Calculated properties

## fluorinated m-HfO2(-111) (18.3 F/nm²), recoil ejection of HfF5 from the surface, kick along the outward normal to the entire HfF5 group with the ligands it shares with neighbours, 3 Hf–O and 7 F–Hf surface bonds, Hf 1.78 Å beneath the top atom, cell area 1.31 nm², 0 K
r²SCAN results
mean hafnium-oxygen bond length to the surface before the kick: 2.10 Å
mean fluorine-hafnium bond length to the surface before the kick: 2.22 Å
pre-kick mean Hf-F bond length in the group: 2.20 Å
Σq_Bader of the group before the kick: -0.86 e
initial Bader charge of the Hf recoil atom: 2.73 e
average Bader charge on the bonded Hf neighbours prior to recoil: 2.70 e